Calculated properties

crystal  system  functional  remark  result
the intermediate in the aqueous cleavage of the Si-Si bond of Si(OH)3-SiH3 (a cluster model of silicon) by water (helped by H3PO4)  3 further explicit waters, etchant at 1 mol/L, associative path; at this point: adduct  ωB97M-V/SMD//B3LYP-D4  -  intrinsic atomic orbital charge on the leaving Si 0.20 e
wurtzite-type Zn0.67Mg0.33O containing In at 8.33% of cation sites and charge-balancing cation vacancies at 4.17% of cation sites  stress-free, single Zn26Mg16In4O48 special quasirandom structure, collective polarization reversal through the hexagonal-BN-like intermediate  r2SCAN+rVV10  not checked against measurements  switching barrier 4.2 meV per formula unit; energy of the reversed state relative to the start, with the dopants left in place 0.9 meV per formula unit; spontaneous polarization (half the charge switched along c) 59.6 μC/cm²
the aqueous oxidation of the Si-C bond of Si(OSiH3)2(OH)-CH3 (a cluster model of a low-k organosilicate) by HO2⁻  3 further explicit waters, etchant at 1 mol/L, multistep oxidation  r2SCAN-D4/SMD//B3LYP-D4  this method missed its lab check  Gibbs energy of the reactant complex relative to the separated reactants (25 °C) -11.1 kJ/mol; Gibbs energy of the first transition state relative to the separated reactants (Si-O forms, 25 °C) 34.4 kJ/mol; Gibbs energy of the intermediate relative to the separated reactants (adduct, 25 °C) 20.6 kJ/mol; Gibbs energy of the second transition state relative to the separated reactants (C-O forms, Si-C breaks, O-O breaks and H transfer, 25 °C) 66.2 kJ/mol; Gibbs energy of the product complex relative to the separated reactants (25 °C) -343.5 kJ/mol
lone phosphorus adatom on the bare (-111) facet of monoclinic-phase HfO2  -  transition-state theory on r2SCAN+rVV10  this method missed its lab check on barriers  rate per path of hopping in the easiest direction (25 °C) 1.1e-10 s⁻¹; rate per path of hopping in the easiest direction (100 °C) 3.8e-06 s⁻¹; rate per path of hopping in the easiest direction (250 °C) 0.59 s⁻¹; rate per path of hopping in the easiest direction (400 °C) 440 s⁻¹
amorphous InGaZnO_x (In/Ga/Zn molar ratio 1/2/1)  In atom (neighbours O at 2.13, 2.14, 2.14, 2.15, 2.21 and 2.45 Å; nearest metal Zn at 3.02 Å; 3.59 Å from the defect) at an O vacancy (charge +1; the missing O was bonded to 3 Ga; nearest metals Ga at 1.8 Å, Ga at 1.9 Å, Ga at 2.2 Å, Zn at 2.8 Å and Ga at 3.5 Å)  r²SCAN  not checked against measurements; a learned potential made the glass; this method's Ga and In couplings were 30 to 70% too small in two measured radicals; the isotropic part lacks core polarization; this form is never the stable one in HSE06  isotropic ¹¹⁵In hyperfine coupling 59.8 MHz; principal ¹¹⁵In hyperfine value (smallest in size) 56.9 MHz; principal ¹¹⁵In hyperfine value (middle in size) 57.4 MHz; principal ¹¹⁵In hyperfine value (largest in size) 65.1 MHz
amorphous InGaZnO4 (a-InGaZnO4)  O atom (bonded to 2 In and 2 Zn; 3.70 Å from the defect) at an O vacancy (charge +2; the missing O was bonded to 1 In and 2 Zn; nearest metals Zn at 2.0 Å, In at 2.2 Å, Zn at 2.4 Å, Ga at 2.7 Å and Ga at 2.7 Å)  LAK on r2SCAN geometries  such values missed their lab check; a learned potential made the glass  quadrupole coupling C_Q of ¹⁷O 3.81 MHz
bare GaAs(110) facet  reaction H2O → OH* + H* (dissociative adsorption), surface cell area 1.35 nm²  ωB97M-V//r2SCAN+rVV10  not checked against measurements  adsorption energy before reaction (negative if bound) -0.93 eV; reaction energy (from the separated reactants to the product) -0.03 eV; reaction energy (from the separated reactants to the product, at the best site found) -0.50 eV
amorphous Ta2O5 with 4.7 OH groups/nm²  Cl atom (no bond to the surface; accepting 3 H bonds from O) of reacted SiMe3Cl (split into C3H9Si (on O) and Cl (with no bond to the surface)), adsorbed at an areal density of 0.79/nm²  PBEsol ΔSCF on r2SCAN+rVV10 geometries  its lab check passed, but had no case like this; one small patch, and a learned potential made the glass; the surface is metastable, as it has a lower form; other products may be lower  core-level Cl 2p3/2 binding energy (from the vacuum level of the adsorbate-free surface, calibrated to one measured line) 202.15 eV